Computed values

[EAM (force field)] PtAu3 in C2/m, (010) surface, 4.3 Å film: surface energy = 0.7 J m-2
[DFT-PBE] Co2Ni2As3P in Pmm2: average volume per atom = 14 A^3/atom
[MACE-MPA-0 (machine-learned potential)] ordered Al₀.₅Ga₀.₅InO₃ in #146: Voigt–Reuss–Hill shear modulus = 81.32 GPa, Young's modulus (Voigt–Reuss–Hill average) = 210.1 GPa, highest phonon frequency at q = 0 for the cell used in the calculation = 628.1 cm⁻¹, ΔE_mix vs. R3c AlInO₃ and R3c GaInO₃ = 2.117 meV atom⁻¹, isotropic Poisson ratio (VRH) = 0.291, isotropic aggregate VP = 6.582 km/s
[DFT-PBEsol] MnCoSb₄ in #10, (110) surface, film 11.4 angstroms in thickness: surface energy = 0.9 J m-2
[DFT-PBEsol] BP, sulfur incorporated on the phosphorus sublattice in a sheet, 1 in every 16 substituted: WF = 4.1 eV
[rev-vdW-DF2] ε-GaTe, two-dimensional (2D) nanosheet, 3 monolayers: electron affinity χ = 4.3 eV
[DFT-r2SCAN] B2 CoFe: mean density of states in a window of roughly ±0.2 eV centred on EF = 0.355 states/eV per atom, avg. Fermi velocity vF = 6.536 10⁵ m/s, spin polarization near the Fermi level = -28.05 %, maximum atom-resolved spin moment = 3.041 μB [experiment: ordered moment 3.05 μB (ordered CsCl type, for Fe, approximate)]
[r2SCAN+rVV10] Mo in #229, (001) surface, film 11.0 angstroms in thickness (remark: doubtful: it includes the strain energy of another functional's geometry): surface energy = 3.9 J m-2 [experiment: Mo (bcc, Im-3m): mean surface energy 2.2 J/m²]
[DFT-PBE] TiIrSi₂ in #31, (100) surface, film 7.9 angstroms in thickness: average nearest-neighbor distance = 2.450 Å, vertical distance between the film's topmost and bottommost nuclei = 6.258 Å, shortest nearest-neighbor distance = 2.320 Å
[DFT-PBEsol] Ta2Si in I4/mcm, (100) surface, 9.2 Å film: WF = 3.9 eV
[DFT-PBEsol] bct In, (001) surface, film 9.1 angstroms in thickness: WF = 4.1 eV [experiment: In (tetragonal, I4/mmm): work function 4.12 eV]
[DFT-HSE06] BaCd₂CTe in #156: theoretical lowest direct bandgap = 0.578 eV